r2SCAN+rVV10+SOC predicts that TaW₃ [Immm] has a DOS near EF (about ±0.2 eV) of 0.331 states/eV per atom and a mean Fermi speed of 7.613 10⁵ m/s.
r²SCAN gives beta-P₄Ru [P1̄] a strong-absorption edge at α = 10 × 10⁴ cm⁻¹ of 1.971 eV, a reflectance at 589 nm of 43.77 %, a n at 589 nm of 4.805, an absorption index k at 589 nm of 0.696, a n at 193 nm of 2.094 and an absorption index k at 193 nm of 2.957.
MACE-MPA-0 (machine-learned potential) gives NbO₈ScTaY [P2] a VRH shear modulus G of 49.33 GPa, a Young's modulus (Voigt–Reuss–Hill average) of 132.1 GPa, a highest Γ-point phonon frequency of the simulation cell of 779.1 cm-1, an enthalpy of mixing ΔH_mix from the P2 end members YScTa₂O₈ and YScNb₂O₈ of -1.144 meV/atom, a VRH Poisson's ratio of 0.339 and a longitudinal sound velocity vl (polycrystalline) of 5.878 km/s.
PBEsol gives Ca₄GeP [P4/mmm] a DOS near EF (about ±0.4 eV) of 0.389 states/eV per atom.